GLLB-SC predicts that K2CaC2O6 [#166] (uniaxial strain ε = +1.5% along [1-100]) has a calculated band gap Eg of 8.00 eV.
HSE06 gives cubic perovskite PbTiO3 a calculated band gap Eg of 2.73 eV.
r²SCAN predicts that CdZnTe2 [Cm] (-3% biaxial strain in the (001) plane) has a calculated band gap Eg of 1.37 eV.
HSE06@PBE gives Hf2ZrS6 [#164] ((0001) in-plane biaxial strain of -2.25%) a calculated band gap Eg of 1.52 eV.
HSE06@PBE predicts that SnSiSe2F2 [#31] (keeping the SnSiS2F2 lattice) has a calculated band gap Eg of 1.34 eV.
r2SCAN+rVV10 predicts that SrCuOS [#63] has a calculated band gap Eg of 0.00 eV.
PBE0@PBE predicts that Cs2Zn2Cl3Br3 [#187] (+2.4% biaxial (10-10) strain at constant perpendicular cell length) has a calculated band gap Eg of 5.39 eV.
PBEsol gives a sheet of Ti2SSe3 (-1.5% uniaxial strain in its plane, at right angles to a shortest lattice vector) a calculated band gap Eg of 0.00 eV.
WC gives a two-dimensional crystal of InS a calculated band gap Eg of 1.98 eV.
optB88-vdW predicts that TaTiRu2Rh2Co2 [#47] has a calculated band gap Eg of 0.00 eV.
HSE06@PBE predicts that PbB2GeO6 [#148] has a calculated band gap Eg of 5.13 eV.
PBE gives Hg4ZnS2Te3 [R3m] a calculated band gap Eg of 0.00 eV.